Simulation summary

La6 N1 Rh2 (space group P2<sub>1</sub>/c) | DFT (r2SCAN) | spontaneous magnetization: 0.034 T | spin polarisation P(E<sub>F</sub>): -11 %
Au1 Ga1 Sr3 (space group C2/m) | DFT (r2SCAN) | spontaneous magnetization: 0.021 T | spin polarisation P(E<sub>F</sub>): 11 %
CeMoO4Cl (space group P21/c) | r²SCAN+U | spontaneous magnetization: 0.11 T
Br6 Sr1 Ti1 Tl1 (space group Cc) | r²SCAN+U+rVV10 | spontaneous magnetization: 0.043 T
Ce1 La2 S6 Tl3 (space group C2/m) | r²SCAN+rVV10 | spontaneous magnetization: 0.034 T
B2 Cr1 Fe3 (space group Fmm2) | DFT (r2SCAN) | spontaneous magnetization: 1.54 T | spin polarisation P(E<sub>F</sub>): -27 %
Fe14 Ir1 Ni1 (space group Cmmm) | DFT (r2SCAN) | spontaneous magnetization: 2.42 T | spin polarisation P(E<sub>F</sub>): -46 %
Te3 V2 (space group P2<sub>1</sub>/m) | DFT (r2SCAN) | spontaneous magnetization: 0.001 T | spin polarisation P(E<sub>F</sub>): 69 %
Eu1 Ge2 K3 O7 (space group P6<sub>3</sub>/mmc) | DFT (r2SCAN) | spontaneous magnetization: 0.30 T
Bi1 Mo1 O6 Sn1 (space group P4<sub>2</sub>nm) | r²SCAN+U | spontaneous magnetization: 0.098 T
C<sub>10</sub>H<sub>12</sub>Cl<sub>4</sub>CoN<sub>2</sub> (space group P-1) | r²SCAN+rVV10 | spontaneous magnetization: 0.099 T
Na3PdO4 (space group P2/c) | DFT (r2SCAN) | spontaneous magnetization: 0.13 T | spin polarisation P(E<sub>F</sub>): -100 %
Mg1 Ni6 Y12 (space group Im-3) | DFT (r2SCAN) | spontaneous magnetization: 0.044 T | spin polarisation P(E<sub>F</sub>): -2 %
Mn2 Ta1 Ti1 (space group Fm-3m) | DFT (r2SCAN) | spontaneous magnetization: 0.13 T | spin polarisation P(E<sub>F</sub>): -53 %
Co2 Nb1 V1 (space group P4/mmm) | DFT (r2SCAN) | spontaneous magnetization: 0.84 T | spin polarisation P(E<sub>F</sub>): 45 %
Ag7 F12 Ni1 (space group R-3) | r²SCAN+U | spontaneous magnetization: 0.14 T | spin polarisation P(E<sub>F</sub>): -96 %
Cl8 Li2 Np1 Sn1 (space group P-1) | r²SCAN+rVV10 | spontaneous magnetization: 0.11 T
Cl6 K1 Mg1 Np1 (space group P-31c) | r²SCAN+rVV10 | spontaneous magnetization: 0.18 T
B2 Eu1 Hf1 O6 (space group R-3) | DFT (r2SCAN) | spontaneous magnetization: 0.67 T
Ni14 Ta1 Zn1 (space group P4/mmm) | DFT (r2SCAN) | spontaneous magnetization: 0.47 T | spin polarisation P(E<sub>F</sub>): -74 %
Y8CuZn2 (space group C2/m) | DFT (r2SCAN) | spontaneous magnetization: 0.029 T | spin polarisation P(E<sub>F</sub>): -1 %
La3ScMg2 (space group P4/mmm) | DFT (r2SCAN) | spontaneous magnetization: 0.013 T | spin polarisation P(E<sub>F</sub>): 23 %
Co7Rh3 (space group C2/m) | DFT (r2SCAN) | spontaneous magnetization: 1.62 T | spin polarisation P(E<sub>F</sub>): -63 %
Hf1 Na4 Pu3 Te8 (space group R-3m) | r²SCAN+rVV10 | spontaneous magnetization: 0.37 T | spin polarisation P(E<sub>F</sub>): 100 %